Calculated properties

Calculations on Al$_2$Ga$_9$In$_3$ (space group Immm, orthorhombic) with r2SCAN meta-GGA yield an electrons per atom (filled shells, In 5s) of 1.3, a band centre from the Fermi level (filled shells, In 5s) of -4.18 eV, an electrons per atom (filled shells, In 5p) of 1.5, a band centre from the Fermi level (filled shells, In 5p) of -4.26 eV, an electrons per atom (filled shells, Ga 4s) of 1.2 and a band centre from the Fermi level (filled shells, Ga 4s) of -5.78 eV.

Calculations on C44H28 (space group P-1) with r²SCAN+rVV10 yield an electrons per atom (filled shells, C 2p) of 3.1, a band centre from the valence band top (filled shells, C 2p) of -5.71 eV, an electrons per atom (filled shells, H 1s) of 0.7 and a band centre from the valence band top (filled shells, H 1s) of -6.31 eV.

With r²SCAN+rVV10, we obtain for Tl$_4$Sb$_2$S$_5$ (space group Cm, monoclinic) an electrons per atom (filled shells, Tl 6s) of 1.8, a band centre from the valence band top (filled shells, Tl 6s) of -4.63 eV, an electrons per atom (filled shells, Tl 6p) of 1.0, an electrons per atom (filled shells, Sb 5s) of 1.7, a band centre from the valence band top (filled shells, Sb 5s) of -8.92 eV and an electrons per atom (filled shells, Sb 5p) of 2.5.

Calculations on C$_9$H$_{19}$AlN$_2$ (space group Pmmn, orthorhombic) with r²SCAN+rVV10 yield an electrons per atom (filled shells, C 2p) of 3.1 and a band centre from the valence band top (filled shells, C 2p) of -5.20 eV.

With r²SCAN+rVV10, we obtain for C$_8$H$_8$CaO$_8$ (space group P-1, triclinic) an electrons per atom (filled shells, H 1s) of 0.4, a band centre from the valence band top (filled shells, H 1s) of -7.34 eV, an electrons per atom (filled shells, C 2p) of 2.4, a band centre from the valence band top (filled shells, C 2p) of -5.45 eV, an electrons per atom (filled shells, O 2p) of 4.8 and a band centre from the valence band top (filled shells, O 2p) of -4.35 eV.

With r2SCAN meta-GGA, we obtain for PuSi$_2$ (space group P6/mmm, hexagonal) an electrons per atom (filled shells, Pu 6d) of 2.6, a band centre from the Fermi level (filled shells, Pu 6d) of -3.54 eV, an electrons per atom (filled shells, Pu 5f) of 5.5, a band centre from the Fermi level (filled shells, Pu 5f) of -0.93 eV, an electrons per atom (filled shells, Si 3p) of 2.6 and a band centre from the Fermi level (filled shells, Si 3p) of -4.03 eV.

With r2SCAN meta-GGA, we obtain for IrSbTe (space group P2$_1$/c, monoclinic) an electrons per atom (filled shells, Ir 5d) of 8.1, a band centre from the valence band top (filled shells, Ir 5d) of -3.34 eV, an electrons per atom (filled shells, Sb 5s) of 1.7, a band centre from the valence band top (filled shells, Sb 5s) of -9.98 eV, an electrons per atom (filled shells, Sb 5p) of 3.2 and a band centre from the valence band top (filled shells, Sb 5p) of -3.93 eV.

With r2SCAN meta-GGA, we obtain for Ru$_2$Sb$_3$P (space group Pm, monoclinic) an electrons per atom (filled shells, Ru 4d) of 7.5, a band centre from the valence band top (filled shells, Ru 4d) of -2.50 eV, an electrons per atom (filled shells, Sb 5s) of 1.6, a band centre from the valence band top (filled shells, Sb 5s) of -9.46 eV, an electrons per atom (filled shells, Sb 5p) of 3.2 and a band centre from the valence band top (filled shells, Sb 5p) of -3.40 eV.

Calculations on IrLa$_4$TeS$_2$ (space group P2/m, monoclinic) with r²SCAN+rVV10 yield an electrons per atom (filled shells, La 5d) of 2.1, a band centre from the Fermi level (filled shells, La 5d) of -2.89 eV, an electrons per atom (filled shells, La 4f) of 0.2, a band centre from the Fermi level (filled shells, La 4f) of -2.42 eV, an electrons per atom (filled shells, Ir 5d) of 8.0 and a band centre from the Fermi level (filled shells, Ir 5d) of -2.40 eV.

With r2SCAN meta-GGA, we obtain for ZnTi$_2$ZrN (space group P4/mmm, tetragonal) an electrons per atom (filled shells, Zr 4d) of 3.2, a band centre from the Fermi level (filled shells, Zr 4d) of -2.19 eV, an electrons per atom (filled shells, Ti 3d) of 2.8, a band centre from the Fermi level (filled shells, Ti 3d) of -1.88 eV, an electrons per atom (filled shells, Zn 3d) of 9.9 and a band centre from the Fermi level (filled shells, Zn 3d) of -7.12 eV.

With r2SCAN meta-GGA, we obtain for ZrAcSbO$_6$ (space group P-31c, trigonal) an electrons per atom (filled shells, Ac 6d) of 0.9, a band centre from the valence band top (filled shells, Ac 6d) of -2.17 eV, an electrons per atom (filled shells, Ac 5f) of 0.4, a band centre from the valence band top (filled shells, Ac 5f) of -1.55 eV, an electrons per atom (filled shells, Zr 4d) of 1.7 and a band centre from the valence band top (filled shells, Zr 4d) of -2.57 eV.

Calculations on RhNiSr$_2$Ge$_2$ (space group Ibam, orthorhombic) with r²SCAN+rVV10 yield an electrons per atom (filled shells, Ge 4p) of 3.3 and a band centre from the Fermi level (filled shells, Ge 4p) of -2.95 eV.

With r²SCAN+rVV10, we obtain for Tl5SbS6 (space group C2/m) an electrons per atom (filled shells, Tl 6s) of 1.6, a band centre from the valence band top (filled shells, Tl 6s) of -5.36 eV, an electrons per atom (filled shells, Tl 6p) of 1.2, an electrons per atom (filled shells, Sb 5s) of 1.9, a band centre from the valence band top (filled shells, Sb 5s) of -8.06 eV and an electrons per atom (filled shells, Sb 5p) of 2.3.

With r²SCAN+rVV10, we obtain for La2AsBr2 (space group P-3m1) an electrons per atom (filled shells, La 5d) of 1.9, an electrons per atom (filled shells, La 4f) of 0.2, a band centre from the Fermi level (filled shells, La 4f) of -2.78 eV, an electrons per atom (filled shells, As 4s) of 1.4, a band centre from the Fermi level (filled shells, As 4s) of -10.71 eV and an electrons per atom (filled shells, As 4p) of 3.7.

Calculations on Au$_4$Pd$_5$Fe (space group P4/mmm, tetragonal) with r2SCAN meta-GGA yield an electrons per atom (filled shells, Fe 3d) of 6.4, a band centre from the Fermi level (filled shells, Fe 3d) of -3.88 eV, an electrons per atom (filled shells, Pd 4d) of 9.4, a band centre from the Fermi level (filled shells, Pd 4d) of -2.43 eV, an electrons per atom (filled shells, Au 5d) of 9.7 and a band centre from the Fermi level (filled shells, Au 5d) of -3.97 eV.

Calculations on CaY2Ag6 (space group P6/mmm) with r2SCAN meta-GGA yield an electrons per atom (filled shells, Y 4d) of 2.1, a band centre from the Fermi level (filled shells, Y 4d) of -2.05 eV, an electrons per atom (filled shells, Ag 4d) of 9.8 and a band centre from the Fermi level (filled shells, Ag 4d) of -5.05 eV.